Computed values

Formula	Space group	Method	Remark	Result
Ba2NiWO6	R-3m	r²SCAN	-	enthalpy of formation -2.59 eV per atom
LiPdBe	P4mm	r²SCAN	-	total magnetic moment per atom 0.00 μB/atom
Cr4Pr3Si6C2	#65	GGA-PBE	-	average volume per atom 15.7 Å³ per atom
BiNa6Sb	#187	GGA-PBE	-	enthalpy of formation -0.42 eV per atom
SrCaC2O6	#14	r²SCAN	-	volumetric mass density 3.09 g cm⁻³; decomposition energy ΔEd (compound minus competing phases) 32 meV atom⁻¹; cohesive energy of the solid 6.03 eV per atom
Sb2Se2S	P21/m	r2SCAN+rVV10	-	average volume per atom 27.0 Å³ per atom
V3O4	#65	r2SCAN+U	the magnetic order is undecided	total magnetic moment per atom 0.00 μB/atom
Ir4Os4Ru	#139	GGA-PBE	-	total magnetic moment per atom 0.00 μB/atom